Computed values

crystal, space group, system, theory, remark, result
Cu2TiTe3, -, "I substituting for Te (next to 3 Cu and 2 Ti) in a sheet, 16.7% I", PBEsol, -, density of states within about 0.4 eV of the Fermi level 0.581 states/eV per atom
PdLa2As, No. 63, -, r2SCAN, -, volume 28.1 Å³ per atom
Sn2Si5GeC2, No. 8, -, r2SCAN, -, volume 17.9 Å³ per atom
RuCu4Al5, Cm, "neutral Cu-on-Al antisite (next to 3 Al, 7 Cu and 1 Ru), 30-atom cell, from the pure elements", r2SCAN, -, defect formation energy 1.11 eV
RbLiZnSe2, I-4m2, -, r2SCAN, -, theoretical widest gap near the Fermi level 2.459 eV; theoretical gap between filled and empty levels 2.459 eV
NiPt2HfSi4, No. 6, -, r²SCAN+SOC, -, density of states within about 0.4 eV of the Fermi level 0.338 states/eV per atom
Ti2SbS, No. 160, "neutral Sb monovacancy (VSb), 52-atom cell", HSE12, -, density of states within about 0.4 eV of the Fermi level 0.436 states/eV per atom
CuSn4, P4/nbm, -, PET-OMat-S (machine-learned potential), -, lowest optical phonon at the zone centre (negative if imaginary) 50.09 cm⁻¹
Pd3Ca2 (100), No. 127, 7.0 Å film, HSE06, -, work function 2.99 eV
In2Al3Sb5, Imm2, "(010) surface, 11.1 Å film", sX-LDA, -, electron affinity 4.21 eV
Ti2SiGe3, No. 5, -, PET-MAD-S 1.6 (machine-learned potential), -, volume 15.4 Å³ per atom
CeTeCl, No. 129, -, SevenNet-l3i5 (machine-learned potential), -, volume 27.8 Å³ per atom
Ni2La2GeAs, No. 187, "substitutional Sr impurity at the La site (SrLa), 1 in 8", vdW-DF3-opt1, -, density of states within about 0.4 eV of the Fermi level 0.733 states/eV per atom
NaRbTeBr6, No. 149, -, PET-OMat-S (machine-learned potential), without LO-TO splitting, top optical phonon 191 cm⁻¹
AlLaGe2 (001), No. 63, 7.1 Å film, r2SCAN, -, work function 3.54 eV
Pd7Mn, No. 225, "substitutional Cu impurity at the Pd site (CuPd) (next to 12 Pd), 1 in 28", r2SCAN, not the ground state; doubtful, net spin moment of the cell 26.53 μB
B4P3Sb, No. 121, -, HSE06, -, mean electron mass 0.30 electron masses
IrFeTi2, No. 123, -, PBEsol, -, volume 13.6 Å³ per atom
CaSi3, No. 139, "substitutional As impurity at the Si site (AsSi) (site 2 of 2), 1 in 48", GAM, -, density of states within about 0.4 eV of the Fermi level 0.335 states/eV per atom
pyrochlore Ir2La2O7, -, -, HSE06, -, density of states within about 0.4 eV of the Fermi level 0.328 states/eV per atom
Sc4PdZnGa2, R-3m, "(11-20) surface, 11.7 Å film", r²SCAN+D3(BJ)-ATM, -, surface energy 1.52 J/m²
Sb2STe2, No. 166, "isolated sheet, 1 layer", r²SCAN+rVV10, -, mean electron mass 0.11 electron masses
BaLaMn2S5, P4/mmm, "I substituting for S (site 2 of 2), 1 in 20", PBEsol, not the ground state, spin polarisation near the Fermi level -13.03 %; net spin moment of the cell 35.06 μB; largest spin moment on one atom 3.798 μB
Ga6InN7, No. 146, "neutral Ga monovacancy (VGa) (site 2 of 2), 28-atom cell", PBEsol, -, net spin moment of the cell 3 μB; largest spin moment on one atom 0.449 μB
Hg10SSeTe8, P1, "neutral Hg vacancy (site 2 of 10), 40-atom cell, from the pure elements", r2SCAN, doubtful, defect formation energy 1.53 eV
MnCuCs2I6, No. 139, -, r2SCAN, -, density 4.774 g/cm³; mean distance to the nearest neighbour 2.931 Å; lattice constant a 8.329 Å; lattice constant c 11.49 Å; mean distance from I to its nearest neighbour 2.642 Å
PdZr6Te2, No. 157, "neutral Zr monovacancy (VZr) (12-fold site), 27-atom cell, from the pure elements", r²SCAN+SOC, doubtful: it includes the strain energy of another functional's geometry, defect formation energy 2.11 eV
platinum disulfide, No. 61, "isolated sheet, 2 layers", rev-vdW-DF2, -, theoretical smallest direct gap 1.665 eV
V3Zr3C, No. 227, -, r²SCAN+D3(BJ), -, density of states within about 0.4 eV of the Fermi level 1.223 states/eV per atom
Hf5Sc3N8, No. 166, -, r2SCAN, -, density of states within about 0.4 eV of the Fermi level 0.247 states/eV per atom
AgYSSe, No. 4, -, N12-SX, -, theoretical band gap 1.95 eV
TaPd2, Immm, "Ag substituting for Pd, 1 in 18", optPBE-vdW, -, density of states within about 0.4 eV of the Fermi level 0.580 states/eV per atom